Simulation summary

* Sn2Pt2S6TeSe [Cm]: rVV10 heat of formation -0.45 eV atom⁻¹
* tetragonal La-Y-Au-Li compound La5YAu4Li2 [#107]: AM05 (remark: doubtful: it includes the strain energy of another functional's geometry) heat of formation -0.42 eV atom⁻¹
* orthorhombic molybdenum titanium silicide (MoTi3Si4) [#25]: PET-OMat-S (machine-learned potential) heat of formation -0.44 eV atom⁻¹
* AgCuZnAl [P4mm]: DFT-HSE06 (remark: doubtful: it includes the strain energy of another functional's geometry) heat of formation -0.10 eV atom⁻¹
* In4NSbPAs [Cm]: DFT (LDA) heat of formation -0.07 eV atom⁻¹
* aluminum antimonide (AlSb): RPA@r²SCAN heat of formation -0.33 eV atom⁻¹ [expt.: formation enthalpy = -50.2 kJ/mol]
* Mg4TaNbN6 [Cm]: PET-MAD-S 1.6 (machine-learned potential) heat of formation -1.25 eV atom⁻¹
* tetragonal silver gallium selenide (AgGaSe2) [#115]: PET-OMAD-S (machine-learned potential) heat of formation -0.38 eV atom⁻¹ [expt.: AgGaSe2 (I-42d): formation enthalpy = -239.4 kJ/mol, or -0.6203 eV/atom (298 K, EMF)]